First-principles data

r2SCAN run on LuScTi4Ni8Pd10 (P4/mmm), (101) surface, no spin finished: surface energy = 2.03 J/m2
r²SCAN+rVV10 run on Ca7Mg2Sb2Te6 (R-3m), (11-20) surface finished: surface energy = 0.56 J/m2
r2SCAN run on Sr10As2S7 (P2_1/c, monoclinic), (10-1) slab finished: surface energy = 0.51 J/m2
r2SCAN run on Cu2SiO3 (C2/c, monoclinic), (001) slab finished: surface energy = 0.71 J/m2
r2SCAN run on Ca10As2S7 (P2_1/c, monoclinic), (12-1) slab (remark: perhaps lowered by a distortion) finished: surface energy = 0.75 J/m2
r2SCAN run on YNi4Si (Cmmm), (110) surface, no spin finished: surface energy = 1.97 J/m2
r2SCAN run on MgZn2Be3S6 (Pna21), (110) surface finished: surface energy = 0.57 J/m2
r2SCAN run on HfTi4N6 (Cmcm, orthorhombic), (025) slab finished: surface energy = 2.08 J/m2
r2SCAN run on SrNb2Se4 (P212121), (010) surface (remark: may be polar) finished: surface energy = 0.99 J/m2
r²SCAN+rVV10 run on BaSb2Te4 (C2/m, monoclinic), (10-2) slab finished: surface energy = 0.31 J/m2
r2SCAN run on Li3LaSb2 (P-3m1, trigonal), (01-13) slab finished: surface energy = 0.60 J/m2
r²SCAN+rVV10 run on CuH2S4 (C2/m, monoclinic), (001) slab finished: surface energy = 0.18 J/m2
r2SCAN run on LiBaP (P6_3/mmc, hexagonal), (10-11) slab finished: surface energy = 0.60 J/m2
r2SCAN run on Y3Ni13Ru2 (Cmmm, orthorhombic), (331) slab finished: surface energy = 2.06 J/m2
r²SCAN+rVV10 run on As4S3 (Pnma), (031) surface finished: surface energy = 0.16 J/m2
r²SCAN+D4 run on ScTe3 (P2_1/m, monoclinic), (001) slab finished: surface energy = 0.14 J/m2
r2SCAN run on MnP-type cobalt monophosphide, (011) slab finished: surface energy = 1.13 J/m2
r²SCAN+rVV10 run on Rh2InAl (Fm-3m, cubic), (221) slab finished: surface energy = 2.03 J/m2
r2SCAN run on Na3SrNb4O12 (Im-3, cubic), (301) slab finished: surface energy = 1.34 J/m2
r2SCAN run on Ba4SrAs4 (Cmce, orthorhombic), (010) slab finished: surface energy = 0.56 J/m2
r²SCAN+rVV10 run on RhAs11S12Br12 (P1, triclinic), (10-1) slab finished: surface energy = 0.22 J/m2
r2SCAN run on CaY3CuAu3GaSi3 (P6_3/mmc, hexagonal), (11-22) slab finished: surface energy = 1.21 J/m2
RPBE run on Ni4N (Pm-3m), (100) surface finished: surface energy = 1.28 J/m2
r2SCAN run on HfTaC2 (I4_1/amd, tetragonal), (100) slab finished: surface energy = 1.72 J/m2